Computed values

- Bi4Ge3O12 [I-43d]: r2SCAN density 7.06 g/cm³, energy relative to competing phases -25 meV atom⁻¹, atomization energy per atom 4.49 eV/atom; vs measured: density 7.13 g/cm³ (undoped)
- Rb2MgGeCl6 [P21]: r²SCAN+rVV10 density 3.01 g/cm³, atomization energy per atom 3.44 eV/atom
- CaCo2B2 [I4/mmm]: r2SCAN density 4.82 g/cm³, energy relative to competing phases -15 meV atom⁻¹, atomization energy per atom 5.13 eV/atom, Fermi-level density of states 0.16 per eV per atom
- Mg2HgCd [Pmm2]: r2SCAN density 7.27 g/cm³, energy relative to competing phases 9 meV atom⁻¹, atomization energy per atom 1.40 eV/atom, Fermi-level density of states 0.29 per eV per atom
- tetragonal ZnPt5Mg4Ge5 [I-4]: r2SCAN density 9.17 g/cm³, energy relative to competing phases 37 meV atom⁻¹, atomization energy per atom 4.31 eV/atom, Fermi-level density of states 0.43 per eV per atom
- triclinic Sr3RuC4N4 [P1]: r²SCAN+rVV10 density 3.79 g/cm³, energy relative to competing phases 110 meV atom⁻¹, atomization energy per atom 5.83 eV/atom
- half-Heusler IrZrSb: r2SCAN density 10.61 g/cm³, energy relative to competing phases -350 meV atom⁻¹, atomization energy per atom 6.23 eV/atom
- GeF3 [R-3]: r²SCAN+rVV10 density 4.16 g/cm³, atomization energy per atom 4.13 eV/atom